Computed values

Compound & Space group & System & Method & Electronic DOS in a window of about ±0.2 eV centered on the Fermi energy [states/eV per atom] \\
\hline
LaZn$_{2}$In(001) surface & Pmma, orthorhombic & 15.3 Å thick film & r²SCAN & 0.469 \\
Ba$_{3}$Sr$_{2}$Pt & - & (100) film, roughly 9 angstroms thick, using the ordered phase's crystallographic axes, outermost barium atoms replaced by lanthanum & HSE06 & 1.113 \\